With DFT (r2SCAN), we obtain for YAg₂Zn₃ in P6/mmm an elastic stiffness constant C11 of 151 GPa, an elastic stiffness constant C12 of 66.0 GPa, an elastic stiffness constant C13 of 59.8 GPa, an elastic stiffness constant C33 of 184 GPa and an elastic stiffness constant C44 of 37.0 GPa.
Calculations on Zr₂Pt₂Zn₃ in C2/m with DFT (r2SCAN) yield an elastic stiffness constant C44 of 84.2 GPa, an elastic stiffness constant C55 of 65.5 GPa, an elastic stiffness constant C66 of 57.2 GPa, an elastic stiffness constant C15 of -2.2 GPa, an elastic stiffness constant C25 of -3.4 GPa and an elastic stiffness constant C35 of 16.5 GPa.
With DFT (r2SCAN), we obtain for CaIrTeO₆ in P3̄1c an elastic stiffness constant C11 of 259 GPa, an elastic stiffness constant C12 of 126 GPa, an elastic stiffness constant C13 of 65.6 GPa, an elastic stiffness constant C33 of 111 GPa, an elastic stiffness constant C44 of 48.9 GPa and an elastic stiffness constant C15 of 9.7 GPa.
With DFT (r2SCAN), we obtain for Sc₅Zn₄Al in P4/mmm an elastic stiffness constant C11 of 117 GPa, an elastic stiffness constant C12 of 63.0 GPa, an elastic stiffness constant C13 of 67.3 GPa, an elastic stiffness constant C33 of 113 GPa, an elastic stiffness constant C44 of 79.5 GPa and an elastic stiffness constant C66 of 79.3 GPa.